DFT results

1. Pd2Au2Al [I4/mmm]: DFT-r2SCAN formation energy -0.5 eV/atom
2. intermetallic Rh2PtZn3 [P4/mmm]: DFT-r2SCAN formation energy -0.5 eV/atom